DFT results

| Crystal | Space group | Method | Remark | Result |
|---|---|---|---|---|
| Sn5N2Se10 | I-4 | HSE06 | - | theoretical minimum direct energy gap 2.63 eV |
| monoclinic Cs$_{3}$Cd$_{2}$F$_{7}$ | P2$_{1}$/m | r2SCAN+rVV10 | - | average volume per atom 20.2 Å³ per atom |
| K2PdC2 | Fddd | r2SCAN+rVV10 | - | average volume per atom 23.5 Å³ per atom |
| zinc-blende CdSe | F-43m | r2SCAN+rVV10 | - | total magnetic moment per atom 0.00 μB/atom |
| cubic Cs$_{2}$PbZnF$_{6}$ | Fm-3m | PBE | - | theoretical minimum direct energy gap 4.87 eV |
| rhombohedral Eu$_{4}$Be$_{3}$Si$_{3}$F$_{2}$ | R3m | r2SCAN | the magnetic order is undecided | total magnetic moment per atom 2.34 μB/atom |
| fluor-topaz (Al$_{2}$SiO$_{4}$F$_{2}$) | - | r2SCAN | - | optical dielectric constant calculated with r2SCAN 2.58 |
| monoclinic Na$_{2}$LiLuI$_{6}$ | C2 | HSE06 | - | theoretical minimum direct energy gap 4.78 eV |
| monoclinic CoPa$_{2}$O$_{6}$ | C2/m | r2SCAN+U | - | rigidity modulus 59 GPa; Young's modulus E 159 GPa |
| monoclinic Li$_{2}$Mn$_{4}$Au$_{3}$ | C2 | r2SCAN | - | theoretical E$_{gap}$ 0.00 eV |
| orthorhombic VCuAl | Imma | r2SCAN | - | theoretical E$_{gap}$ 0.00 eV |
| tetragonal YOs$_{4}$B$_{4}$ | P4$_{2}$/n | PBE | - | total magnetic moment per atom 0.00 μB/atom |